{"formula": "tetragonal Al2MoO6 (100)", "sg": "P42/mnm", "case": "9.0 Å film", "xc": "HSE06 hybrid DFT", "IP [eV]": 8.4}
{"formula": "Ag2Zn2TeO6", "sg": "C2/m", "xc": "mBEEF", "remark": "doubtful: it includes the strain energy of another functional's geometry", "E_form [eV atom⁻¹]": -1.1}
{"formula": "Sc3VRu4", "sg": "P4/mmm", "case": "(110) surface, 6.6 Å film", "xc": "r2SCAN+SOC", "average DOS within approximately ±0.2 eV of the Fermi level [states/eV per atom]": 0.889}
{"formula": "rhombohedral Y8PSe4S3", "sg": "R-3m", "case": "neutral Se vacancy defect (Vac_{Se}) (site 2 of 2), 32-atom cell", "xc": "DFT (PBEsol)", "average DOS within approximately ±0.4 eV of the Fermi level [states/eV per atom]": 0.381}
{"formula": "hexagonal Mo3InS3 (0001)", "sg": "P63/m", "case": "6.6 Å film", "xc": "PET-MAD-S 1.6 (machine-learned potential)", "surface energy per unit area [J/m2]": 1.1}
{"formula": "orthorhombic TaNb12Sb3", "sg": "Pmmm", "case": "Ti atom occupying a Nb lattice site (Ti_{Nb}) (site 3 of 5), 4.17% Ti", "xc": "r2SCAN meta-GGA", "average DOS within approximately ±0.4 eV of the Fermi level [states/eV per atom]": 0.761}
{"formula": "monoclinic cesium tetrafluoroarsenate(III)", "sg": "C2", "xc": "WC", "E_form [eV atom⁻¹]": -2.5}
{"formula": "orthorhombic RuWO5 (110)", "sg": "Amm2", "case": "4.0 Å film", "xc": "HSE06 hybrid DFT", "remark": "doubtful: the gap is so narrow that the bands may be crossed or inverted", "calculated E_g^dir [eV]": 0.085}
{"formula": "trigonal SrZn2F6 (11-20)", "sg": "P-31m", "case": "8.0 Å film", "xc": "optB88-vdW", "remark": "doubtful: it includes the strain energy of another functional's geometry", "surface energy per unit area [J/m2]": 0.7}
{"formula": "monoclinic K2Li2ZrTe4", "sg": "C2", "case": "Hf atom occupying a Zr lattice site (Hf_{Zr}), 1 in 4", "xc": "DFT (PBEsol)", "ΔE_sub [eV]": 0.1}
{"formula": "Zr3Au3Cu2", "sg": "P-62m", "case": "(10-10) surface, 17.8 Å film", "xc": "r2SCAN meta-GGA", "surface energy per unit area [J/m2]": 1.7}
{"formula": "monoclinic rhodium(III) bromide", "sg": "C2/m", "case": "2D slab, 4 layers", "xc": "rVV10", "electron effective mass m* [m_e]": 1.73}
{"formula": "Cd7ZnO8", "sg": "P4/mmm", "case": "Cu substituting for Cd (site 3 of 4), 1 in 14", "xc": "optPBE-vdW", "remark": "doubtful: the average over energy may be far from the value at the Fermi level itself, and can even change the other way", "average DOS within approximately ±0.4 eV of the Fermi level [states/eV per atom]": 0.095}
{"formula": "niobium ditelluride", "case": "2D slab", "xc": "DFT (PBEsol)", "work function φ [eV]": 5.1}
{"formula": "L12 TiCo3", "sg": "Pm-3m", "case": "Ta substituting for Ti, 1 in 8", "xc": "DFT (PBEsol)", "average DOS within approximately ±0.4 eV of the Fermi level [states/eV per atom]": 1.335, "near-E_F spin polarization [%]": -10.38, "total magnetization of the cell [μ_B]": 3.978, "largest atomic spin magnetic moment [μ_B]": 0.226}
{"formula": "hexagonal sodium diselenide (11-20)", "sg": "P63/mmc", "case": "4.7 Å film", "xc": "DFT (PBEsol)", "CBM depth below vacuum [eV]": 2.7}